Relaxed structures from a DFT study of Sb on P's site at the In core of the 30° Shockley partial in InP (F-43m)

They can include metastable forms and reference structures, such as a clean host or a free molecule. Learned potentials proposed many of the starting structures, and made any amorphous part.

The defect in the dipole's cell (In288P287Sb, charge -2), relaxed in r2SCAN:
576
Lattice="22.3452 -20.4671 0.9988 21.172 20.4671 -0.9253 0 0 16.707" pbc="T T T"
P 13.005 9.783 -0.407
In 27.544 7.225 -0.257
P 27.51 9.78 -0.256
In 15.431 10.628 -0.274
In 29.906 10.645 -0.34
P 17.893 6.387 -0.228
P 25.139 6.376 -0.197
In 20.309 7.227 -0.193
P 20.283 9.783 -0.206
In 22.695 10.63 -0.202
P 15.471 13.192 -0.247
P 22.699 13.187 -0.159
In 17.894 14.047 -0.168
In 25.104 14.038 -0.195
P 17.977 16.606 -0.069
P 25.134 16.593 -0.108
In 15.853 0.439 0.033
In 22.933 0.415 0.018
In 20.399 17.471 -0.049
P 13.516 -0.482 0.138
In 27.983 -2.971 0.226
Sb 32.993 -3.709 0.315
In 13.545 -3.034 0.293
In 11.175 -6.565 0.486
In 32.948 -6.49 0.486
P 11.223 -4.051 0.498
P 8.736 -7.282 0.623
In 6.35 -3.002 0.744
In 35.611 -2.865 0.89
P 6.394 -0.441 0.88
In 4.062 0.471 0.999
P 42.968 -0.437 1.106
In 40.575 0.429 1.173
P 4.403 3.005 1.246
P 35.669 -0.342 1.301
In 6.858 3.831 1.308
P 6.918 6.389 1.419
In 35.926 3.887 1.521
P 9.971 -0.638 1.647
P 35.966 6.439 1.559
In 9.359 7.202 1.616
P 11.889 2.921 1.717
P 33.522 3.119 1.688
In 31.143 7.289 1.702
P 31.128 9.834 1.731
In 11.803 10.641 1.681
In 14.299 3.82 1.843
P 14.243 6.378 1.762
P 28.757 6.394 1.825
P 16.652 9.786 1.825
In 26.308 10.631 1.839
In 28.819 3.836 1.885
P 21.522 6.378 1.902
In 16.665 7.227 1.85
In 23.932 7.226 1.891
P 23.902 9.782 1.883
In 19.072 10.633 1.881
P 19.093 13.192 1.924
P 26.304 13.186 1.878
In 21.507 14.047 1.94
P 31.241 -0.409 1.998
P 19.182 2.976 1.952
P 26.422 2.974 1.953
In 21.592 3.823 1.966
P 21.574 16.604 2.036
In 23.983 17.472 2.006
P 24.167 -0.439 2.105
In 12.243 0.411 2.143
In 19.342 0.426 2.13
In 26.566 0.42 2.069
P 16.945 -0.43 2.181
P 19.528 -17.478 2.3
In 21.935 -16.617 2.252
P 22.003 -14.059 2.336
In 24.42 -13.209 2.341
In 21.99 -6.392 2.336
P 21.919 -3.837 2.258
In 17.097 -2.981 2.296
In 24.33 -2.991 2.264
In 33.515 0.651 2.342
In 17.198 -13.192 2.398
P 17.199 -10.638 2.426
P 24.44 -10.65 2.37
In 19.607 -9.793 2.374
In 26.861 -9.806 2.414
P 19.579 -7.238 2.355
P 26.851 -7.245 2.381
In 14.751 -6.406 2.447
P 14.706 -3.851 2.406
P 29.179 -3.833 2.37
In 29.276 -6.393 2.458
In 9.963 -3.1 2.484
In 31.565 -2.897 2.517
P 31.724 -10.69 2.559
In 12.373 -9.817 2.567
P 12.355 -7.269 2.61
P 34.175 -7.258 2.627
In 7.532 -6.433 2.719
In 36.604 -6.407 2.83
P 7.56 -3.884 2.782
In 7.827 0.428 2.815
P 36.714 -3.846 2.972
In 39.147 -3.006 3.047
P 2.977 -0.436 3.107
P 39.388 -0.453 3.25
In 0.591 0.439 3.167
In 37.007 0.405 3.373
P 8.131 2.93 3.379
P 37.104 2.982 3.581
In 10.591 3.722 3.748
P 10.583 6.308 3.727
In 34.772 7.271 3.665
In 32.379 3.989 3.801
P 32.343 6.517 3.794
In 13.002 7.199 3.838
P 13.014 9.77 3.785
In 29.922 10.66 3.831
In 27.55 7.243 3.914
P 27.521 9.798 3.918
In 15.433 10.634 3.906
P 15.459 13.199 3.936
P 15.524 2.968 3.969
P 30.024 3 3.97
In 17.948 3.817 4.025
In 25.211 3.827 4.033
P 17.886 6.375 3.95
P 25.147 6.383 3.976
In 20.303 7.223 3.985
P 20.285 9.782 3.97
In 22.698 10.635 3.975
P 22.715 13.194 4.016
In 17.884 14.04 4.017
In 25.123 14.054 3.981
In 30.102 0.429 4.118
P 22.811 2.972 4.06
P 17.971 16.597 4.138
P 25.194 16.615 4.066
In 20.384 17.467 4.139
P 20.576 -0.437 4.204
P 27.721 -0.441 4.196
In 15.654 0.423 4.231
In 22.968 0.421 4.184
P 23.129 -17.47 4.339
In 25.55 -16.609 4.342
In 20.711 -2.989 4.341
In 18.324 -16.618 4.4
P 25.627 -14.052 4.433
In 20.797 -13.205 4.43
P 23.202 -7.242 4.433
In 18.375 -6.395 4.447
P 18.312 -3.843 4.376
P 25.534 -3.845 4.38
In 27.944 -2.987 4.429
P 13.219 -0.438 4.365
P 18.389 -14.058 4.474
In 28.054 -13.206 4.498
P 20.81 -10.646 4.461
P 28.089 -10.642 4.513
In 16 -9.799 4.526
In 23.224 -9.799 4.455
P 15.973 -7.249 4.518
In 25.621 -6.4 4.458
In 13.475 -2.986 4.472
P 13.599 -10.654 4.623
In 30.519 -9.793 4.625
P 30.53 -7.217 4.565
P 32.988 -3.721 4.577
In 11.112 -6.357 4.671
In 32.949 -6.309 4.66
P 11.059 -3.769 4.692
P 8.731 -7.256 4.798
In 6.436 -2.996 4.913
In 35.46 -2.955 5.037
P 6.737 -0.439 5.007
In 4.296 0.432 5.142
In 33.596 0.654 5.138
P 42.892 -0.44 5.299
In 40.505 0.433 5.382
P 4.442 2.987 5.413
P 35.849 -0.457 5.491
In 6.883 3.82 5.463
P 6.932 6.384 5.581
In 35.95 3.903 5.685
P 35.974 6.45 5.744
In 9.366 7.21 5.783
In 11.795 10.676 5.839
P 11.84 2.883 5.923
P 33.563 3.108 5.86
P 14.233 6.353 5.948
In 31.136 7.301 5.899
P 31.125 9.843 5.912
In 14.271 3.787 6.035
In 28.8 3.852 6.034
P 28.749 6.408 6.001
In 16.656 7.215 6.027
P 16.651 9.777 6.001
In 26.307 10.626 6.015
P 19.187 2.975 6.124
P 26.409 2.979 6.128
In 21.596 3.822 6.139
P 21.524 6.377 6.076
In 23.933 7.224 6.064
P 23.901 9.779 6.058
In 19.072 10.625 6.058
P 19.098 13.184 6.098
P 26.299 13.179 6.06
In 21.511 14.045 6.111
P 31.461 -0.372 6.175
P 21.586 16.603 6.205
In 23.993 17.481 6.166
P 16.963 -0.439 6.277
P 24.138 -0.441 6.298
In 19.354 0.425 6.264
In 26.526 0.425 6.268
In 21.923 -16.612 6.432
P 21.908 -3.839 6.447
P 19.514 -17.475 6.48
P 21.999 -14.054 6.513
In 24.415 -13.196 6.519
P 24.444 -10.638 6.545
P 19.577 -7.238 6.541
In 21.988 -6.394 6.518
P 14.704 -3.86 6.533
P 29.249 -3.805 6.523
In 17.094 -2.99 6.45
In 24.316 -2.991 6.452
In 17.205 -13.187 6.576
P 17.201 -10.635 6.612
In 19.608 -9.792 6.556
In 26.868 -9.793 6.593
P 26.862 -7.231 6.557
In 14.755 -6.412 6.604
In 29.287 -6.369 6.632
In 31.675 -2.898 6.586
In 12.093 0.396 6.56
P 31.727 -10.68 6.732
In 12.372 -9.822 6.703
P 12.357 -7.276 6.699
P 34.161 -7.215 6.775
In 7.527 -6.448 6.908
In 9.928 -3.094 6.918
In 36.594 -6.398 7.021
P 7.531 -3.904 7.002
P 36.651 -3.839 7.139
In 39.091 -2.991 7.217
P 3.008 -0.424 7.196
In 7.683 0.451 7.237
In 0.614 0.44 7.285
P 39.314 -0.437 7.468
In 36.923 0.457 7.616
P 8.088 2.97 7.579
P 9.93 -0.628 7.751
P 37.099 3.013 7.766
In 34.757 7.285 7.842
In 10.562 3.745 7.939
In 32.358 3.908 7.948
P 10.574 6.327 7.903
P 13.006 9.792 7.946
P 32.348 6.461 7.96
In 12.995 7.217 8.008
In 29.906 10.646 8.013
P 15.558 2.968 8.142
P 29.99 3.013 8.123
P 17.895 6.386 8.126
In 27.539 7.233 8.097
P 20.287 9.781 8.148
P 27.509 9.786 8.098
In 15.433 10.634 8.08
P 15.466 13.197 8.109
In 30.168 0.465 8.2
P 22.804 2.971 8.241
In 17.966 3.833 8.197
In 25.207 3.826 8.214
P 25.137 6.38 8.156
In 20.312 7.225 8.161
In 22.698 10.629 8.152
P 22.702 13.184 8.194
In 17.891 14.044 8.186
In 25.106 14.038 8.158
P 25.14 16.591 8.244
P 27.775 -0.427 8.335
P 17.97 16.602 8.285
In 20.393 17.472 8.304
P 20.525 -0.432 8.389
In 15.855 0.436 8.386
In 22.926 0.418 8.37
P 23.137 -17.471 8.504
In 25.56 -16.611 8.501
P 25.563 -3.834 8.545
In 20.685 -2.984 8.519
P 13.517 -0.483 8.492
In 18.329 -16.616 8.586
P 25.631 -14.053 8.599
In 20.799 -13.203 8.61
P 20.816 -10.645 8.639
In 23.23 -9.796 8.634
P 23.211 -7.239 8.609
In 18.358 -6.391 8.626
In 25.629 -6.391 8.633
P 18.283 -3.835 8.556
In 13.546 -3.035 8.646
In 27.982 -2.973 8.578
P 18.391 -14.056 8.655
In 28.061 -13.218 8.665
P 28.09 -10.651 8.687
In 15.982 -9.795 8.704
P 15.951 -7.24 8.698
P 30.527 -7.219 8.739
P 32.981 -3.737 8.711
P 13.571 -10.627 8.801
In 30.517 -9.795 8.801
In 11.176 -6.564 8.839
In 32.95 -6.318 8.836
P 11.224 -4.05 8.851
P 8.737 -7.281 8.976
In 6.354 -3.002 9.097
In 35.419 -2.924 9.215
P 6.396 -0.441 9.233
In 4.065 0.473 9.353
P 42.964 -0.437 9.46
In 40.569 0.426 9.529
P 35.621 -0.39 9.642
P 4.406 3.008 9.6
In 6.86 3.835 9.661
P 6.921 6.394 9.771
In 35.922 3.889 9.874
P 35.965 6.44 9.913
P 9.973 -0.638 10
P 33.516 3.132 10.037
In 9.361 7.21 9.968
In 11.796 10.675 10.015
P 11.889 2.92 10.069
P 14.247 6.374 10.109
In 31.141 7.292 10.054
P 31.127 9.836 10.085
In 14.301 3.817 10.195
In 28.812 3.845 10.229
P 28.754 6.401 10.176
In 16.667 7.227 10.203
In 23.932 7.226 10.246
P 16.655 9.786 10.176
P 23.902 9.782 10.238
In 19.074 10.631 10.234
In 26.309 10.632 10.195
P 26.305 13.186 10.233
P 31.253 -0.44 10.317
P 19.182 2.975 10.307
P 26.418 2.977 10.303
In 21.591 3.823 10.321
P 21.522 6.378 10.257
P 19.095 13.189 10.274
In 21.509 14.045 10.291
In 26.558 0.423 10.411
P 21.581 16.602 10.381
In 23.988 17.472 10.356
P 16.944 -0.43 10.536
P 24.161 -0.438 10.454
In 12.245 0.411 10.497
In 19.341 0.427 10.485
In 21.935 -16.617 10.606
P 21.91 -3.838 10.609
In 24.318 -2.989 10.608
P 19.528 -17.481 10.655
P 22.004 -14.059 10.689
In 24.421 -13.208 10.694
P 24.442 -10.649 10.723
In 19.606 -9.794 10.727
P 19.578 -7.239 10.709
P 26.852 -7.243 10.733
In 21.988 -6.393 10.689
P 29.219 -3.83 10.696
In 17.096 -2.982 10.651
In 31.642 -2.943 10.711
In 33.502 0.664 10.675
In 17.197 -13.192 10.752
P 17.198 -10.639 10.779
In 26.865 -9.804 10.766
In 14.75 -6.406 10.8
In 29.274 -6.388 10.806
P 14.705 -3.851 10.76
In 9.965 -3.1 10.838
P 31.726 -10.679 10.91
In 12.372 -9.816 10.921
P 12.354 -7.268 10.964
P 34.163 -7.214 10.953
In 7.533 -6.434 11.073
P 7.562 -3.884 11.136
In 36.597 -6.394 11.186
In 7.827 0.429 11.167
P 36.658 -3.833 11.288
In 39.108 -3.006 11.378
P 2.978 -0.436 11.459
In 0.591 0.439 11.518
P 39.369 -0.456 11.599
In 36.977 0.376 11.715
P 8.132 2.93 11.731
P 37.094 2.962 11.927
In 34.77 7.274 12.017
In 10.591 3.722 12.1
P 10.583 6.308 12.076
P 32.341 6.521 12.146
P 13.016 9.768 12.108
In 32.374 3.993 12.153
In 13.003 7.198 12.179
In 29.923 10.659 12.186
P 15.525 2.968 12.323
P 30.02 2.998 12.302
P 17.886 6.375 12.304
P 25.148 6.383 12.331
In 20.303 7.224 12.34
In 27.55 7.242 12.27
P 20.285 9.782 12.325
P 27.521 9.797 12.274
In 15.432 10.637 12.254
In 22.698 10.635 12.33
P 15.458 13.202 12.285
In 25.123 14.054 12.335
In 30.09 0.427 12.422
P 22.812 2.972 12.415
In 17.949 3.817 12.379
In 25.212 3.826 12.387
P 22.715 13.194 12.37
In 17.885 14.04 12.364
P 25.194 16.615 12.419
P 27.712 -0.443 12.533
In 22.968 0.421 12.537
P 17.975 16.597 12.454
In 20.387 17.467 12.476
P 20.576 -0.437 12.559
In 15.655 0.423 12.586
P 23.13 -17.47 12.691
In 25.551 -16.609 12.695
P 18.312 -3.842 12.731
P 25.528 -3.848 12.714
In 20.711 -2.989 12.696
In 27.935 -2.99 12.738
P 13.219 -0.438 12.719
In 18.314 -16.627 12.751
P 18.385 -14.064 12.827
P 25.627 -14.052 12.786
In 20.793 -13.209 12.782
P 20.807 -10.649 12.814
In 23.222 -9.802 12.807
P 23.2 -7.244 12.785
In 18.374 -6.395 12.801
In 25.619 -6.403 12.809
P 32.988 -3.72 12.834
In 13.475 -2.986 12.827
In 28.054 -13.207 12.851
P 28.089 -10.643 12.866
In 15.999 -9.799 12.879
P 15.973 -7.249 12.872
P 30.53 -7.219 12.912
P 13.599 -10.652 12.976
In 30.519 -9.795 12.98
In 11.112 -6.357 13.026
In 32.947 -6.307 13.01
P 11.059 -3.769 13.047
P 8.731 -7.256 13.153
In 6.437 -2.997 13.267
In 35.454 -2.957 13.391
P 6.738 -0.439 13.359
In 4.296 0.43 13.494
In 33.586 0.665 13.471
P 42.889 -0.441 13.647
In 40.501 0.432 13.727
P 4.441 2.984 13.766
In 6.882 3.815 13.815
P 35.83 -0.457 13.851
P 6.93 6.378 13.934
In 35.948 3.903 14.028
P 35.974 6.45 14.094
In 9.364 7.202 14.134
P 33.56 3.112 14.211
In 11.806 10.641 14.172
P 11.84 2.883 14.275
P 14.23 6.356 14.296
In 31.136 7.299 14.255
P 31.125 9.841 14.267
In 14.269 3.79 14.387
In 28.808 3.839 14.382
P 21.524 6.377 14.431
P 28.752 6.398 14.353
In 16.654 7.216 14.379
In 23.934 7.223 14.419
P 16.649 9.779 14.351
P 23.9 9.778 14.414
In 19.069 10.628 14.411
In 26.307 10.625 14.371
P 19.096 13.188 14.448
P 26.298 13.178 14.415
P 31.426 -0.318 14.491
P 19.188 2.975 14.479
P 26.413 2.975 14.48
In 21.598 3.822 14.495
In 21.51 14.046 14.463
In 23.99 17.481 14.517
P 16.964 -0.438 14.633
P 24.141 -0.444 14.65
In 19.356 0.425 14.62
In 26.529 0.421 14.614
P 21.582 16.605 14.551
In 31.562 -2.839 14.738
P 19.512 -17.476 14.829
In 21.921 -16.613 14.783
P 21.915 -3.84 14.799
P 29.192 -3.816 14.842
In 17.096 -2.989 14.806
In 24.325 -2.994 14.8
P 21.997 -14.055 14.865
In 17.205 -13.187 14.928
In 24.412 -13.199 14.871
P 24.44 -10.642 14.898
In 19.608 -9.792 14.909
In 26.863 -9.799 14.945
P 19.578 -7.238 14.894
P 26.858 -7.237 14.909
In 21.989 -6.394 14.871
P 14.706 -3.859 14.887
In 12.092 0.395 14.913
P 17.201 -10.635 14.964
In 14.755 -6.412 14.958
In 29.285 -6.382 14.977
P 31.727 -10.69 15.084
In 12.372 -9.823 15.057
P 12.357 -7.276 15.053
P 34.178 -7.26 15.102
In 7.526 -6.449 15.262
In 9.927 -3.094 15.272
In 36.599 -6.399 15.376
P 7.529 -3.904 15.357
P 36.703 -3.837 15.471
In 39.131 -2.994 15.545
P 3.007 -0.425 15.548
In 0.612 0.437 15.635
In 7.682 0.449 15.59
P 39.323 -0.438 15.817
P 8.087 2.967 15.933
In 36.939 0.476 15.954
P 9.929 -0.629 16.104
P 37.102 3.028 16.111
In 34.758 7.283 16.195
In 10.561 3.743 16.292
In 32.363 3.902 16.308
P 10.572 6.323 16.257
P 32.35 6.457 16.315
In 12.996 7.211 16.362
P 15.555 2.971 16.496
P 29.993 3.009 16.481
In 30.16 0.459 16.565
P 22.808 2.969 16.595
In 17.965 3.834 16.551
In 25.213 3.821 16.568
P 20.53 -0.433 16.743
P 27.77 -0.428 16.69
P 23.132 -17.474 16.856
In 18.334 -16.61 16.936
In 25.556 -16.618 16.853
P 18.289 -3.835 16.909
P 25.565 -3.836 16.9
In 20.693 -2.984 16.873
P 18.393 -14.052 17.007
P 25.623 -14.062 16.952
In 20.8 -13.202 16.963
In 28.052 -13.234 17.018
P 28.072 -10.672 17.04
P 20.816 -10.644 16.992
In 23.229 -9.796 16.987
P 23.211 -7.239 16.962
In 18.359 -6.39 16.979
In 25.63 -6.393 16.987
In 15.982 -9.795 17.057
P 30.496 -7.266 17.093
P 15.952 -7.24 17.052
P 13.572 -10.628 17.154
In 30.497 -9.832 17.154
